DFT results

ordered Al0.2Ga0.8As0.2Sb0.8 [Cm, no. 8] / LAK / mixing enthalpy with respect to Cm Ga5AsSb4 and Cm Al5AsSb4: 6.819 meV/atom